Calculated properties

vdW-DF-cx gives Fe on the Bi site in La2BiO2 in I4/mmm (20% Fe) a DOS near EF (about ±0.4 eV) of 0.382 states/eV per atom, a spin polarization P close to the Fermi level of -47.49 %, a total spin moment ms of the cell of 2.727 μB and a maximum site-projected spin moment of 3.220 μB. optB88-vdW predicts that Sb on the Te site in Mg3Se2Te in Cc (1 in 8) has a total spin moment ms of the cell of 1.001 μB and a maximum site-projected spin moment of 0.247 μB. PBEsol gives a neutral Si vacancy in LaCo2SiP in I4mm (25-atom cell) a DOS near EF (about ±0.4 eV) of 0.806 states/eV per atom, a spin polarization P close to the Fermi level of 9.61 %, a total spin moment ms of the cell of 2.963 μB and a maximum site-projected spin moment of 0.424 μB. r2SCAN gives C on the P site in Hg2PCl2 in C2/m (1 in 6) an a-axis length of 8.696 Å, a lattice parameter b of 7.857 Å, a c lattice constant of 7.663 Å, an average distance from the impurity site to the 4 nearest atoms of 2.079 Å and a relative variation of the volume per atom of -3.297 %.